Calculated properties

* anion dissociation (GaH(NH2)2⁻ → Ga(NH2)2 + H⁻, gas phase): ωB97M-V//ωB97X-D3(BJ) (remark: not checked against measurements; the ion is at best metastable) dissociation energy at 0 K 2.43 eV
* gas-phase ion-pair formation e⁻ + NiCl2(SMe2) → NiCl(SMe2)⁺ + Cl⁻ + e⁻: ωB97M-V//ωB97X-D3(BJ) (remark: not checked against measurements) thermochemical threshold energy at 0 K 7.40 eV
* otherwise H-terminated Si(110), reaction F* + H* → HF(g) (recombinative desorption) at two bonded surface atoms (Si-F and Si-H), 1.25 nm² cell: transition-state theory on rev-vdW-DF2//r2SCAN+rVV10 (remark: r2SCAN+rVV10 missed its lab check on barriers; the products lie above the transition state) log10 of the rate constant of crossing the barrier in s⁻¹ (400 °C) -8.0, log10 of the rate constant of crossing the barrier in s⁻¹ (600 °C) -3.1, log10 of the rate constant of crossing the barrier in s⁻¹ (800 °C) 0.0, log10 of the rate constant of crossing the barrier in s⁻¹ (1000 °C) 2.1
* In-Zn-O in the amorphous phase (In:Zn at. ratio 1:1), O atom (bonded to 3 In and 1 Zn; 4.00 Å from the defect) at an O vacancy (charge +2; the missing O was bonded to 3 In; nearest metals In at 1.9 Å, In at 2.1 Å, In at 2.6 Å, Zn at 2.9 Å and Zn at 3.3 Å): HSE06 on r2SCAN geometries (remark: such values missed their lab check; a learned potential made the glass) quadrupole coupling C_Q of ¹⁷O -2.23 MHz
* the Sc adatom on Sc/Si-terminated CrB-type ScSi(010), ideal cut, lowest-energy termination: DFT (r2SCAN) (remark: not checked against measurements; uses lower magnetic states in which it wasn't relaxed) Vineyard attempt frequency (along [001]) 4.0 THz, magnitude of the saddle's imaginary frequency (along [001]) 0.4 THz
* Ti in place of one Al atom 2.2 Å below the Al/Rh-terminated RhAl(110) surface: rev-vdW-DF2 height of Ti above the clean surface's top atoms -2.09 Å, displacement of Ti from the lattice site 0.10 Å, distance from Ti to the nearest Rh 2.47 Å, distance from Ti to the nearest Al 2.99 Å, Bader charge of Ti 1.39 e, largest displacement of a host atom 0.05 Å
* amorphous In2O3, O atom (bonded to 4 In; 2.71 Å from the defect) at an O vacancy (charge 0; the missing O was bonded to 4 In; nearest metals In at 1.6 Å, In at 1.8 Å, In at 2.4 Å, In at 2.5 Å and In at 3.7 Å): HSE06 on r2SCAN geometries (remark: such values missed their lab check; a learned potential made the glass) quadrupole coupling C_Q of ¹⁷O 3.23 MHz
* native oxide of Co metal (wurtzite CoO(0001) model, 5.7 bridging OH groups per nm²), reaction MoCl5 → MoCl4* + Cl* at a full inhibitor layer of aniline (bound by aniline + OH* → C6H6N* + H2O; 3.6 per nm²), 1.40 nm² cell: r2SCAN+rVV10 (remark: its electronic state is in doubt) reacting Mo-O distance at the transition state 2.66 Å, reacting Cl-Co distance at the transition state 3.01 Å, reacting Mo-Cl distance at the transition state 2.50 Å
* hcp Ru (10-10) facet carrying one Cl adatom per cell, cut with its top layer 0.78 Å above the next, 92 Å² surface cell: DFT (r2SCAN) mean Ru-Cl bond length between added atoms and the substrate 2.39 Å
* alpha-Al2O3 (R-3c), N on O's site next to a vacancy of O, charge +2, spin 1/2, about C1 symmetry, nucleus: N with 4 Al at 1.86 to 2.21 Å, part of the defect and with the most spin: r2SCAN on HSE06 geometries quadrupole coupling eQVzz/h of ¹⁴N 5.42 MHz, net spin on the atom (in its Voronoi cell) 0.804 electrons
* gas-phase protolysis Cu(acac)2 + N2H4 → Cu(NH2NH)(acac) + Hacac, Hacac: acetylacetone (enol), acac: acetylacetonate: ωB97M-V//ωB97X-D3(BJ) (remark: this method missed its lab check on transition metals' reaction enthalpies) reaction enthalpy at 298 K 69.8 kJ/mol, Gibbs energy of reaction at 100 °C and 1 bar 52.3 kJ/mol, Gibbs energy of reaction at 200 °C and 1 bar 47.1 kJ/mol, Gibbs energy of reaction at 300 °C and 1 bar 41.8 kJ/mol, Gibbs energy of reaction at 400 °C and 1 bar 36.4 kJ/mol
* Ru_2 cluster on graphene, lowest flat-lying form: r2SCAN+rVV10 shortest Ru-Ru distance within the cluster 2.14 Å, shortest distance to a surface C atom 2.19 Å, net Bader charge on the cluster 0.45 e, net Hirshfeld spin moment on the cluster 4.0 μB, adhesion energy against the free cluster frozen in this shape (positive if bound) 1.67 eV
* gaseous IF7, name: iodine heptafluoride: ωB97M-V//ωB97X-D3(BJ) (remark: not checked against measurements) vertical ionization energy 14.23 eV, adiabatic ionization energy (the cation is in loosely held pieces) 11.89 eV
* adsorbate-free Mo (110) facet, C atom (bonded to 3 H and C) of intact adsorbed acetylacetone (enol), coverage 0.89 per nm²: r2SCAN ΔSCF on r2SCAN+rVV10 geometries (remark: its lab check passed, but had no case like this) core-level C 1s binding energy (from the Fermi level, calibrated to one measured line) 285.03 eV
* CH3NNH adsorbed on the Pt(111) surface: optB88-vdW//rev-vdW-DF2 (remark: the same calculation in rev-vdW-DF2 missed its lab check) adsorption energy (negative if bound) -1.61 eV, formation energy (against CH4(g), NH3(g) and H2(g)) 2.10 eV
* a-SiO2 with 4.1 OH/nm², reaction O-H* + SiMe3(NEt2) → O-SiMe3* + HNEt2 (first ligand exchange), 1.45 nm² cell: r2SCAN+rVV10 (remark: one patch of a glass that a learned potential made; the reference surface relaxed to a lower form; the saddle covers only a later part of the step) Bader charge of the reacting O atom at the transition state -1.64 e, Bader charge of the reacting H atom at the transition state 0.39 e, Bader charge of the reacting Si atom at the transition state 2.99 e, Bader charge of the reacting N atom at the transition state -1.16 e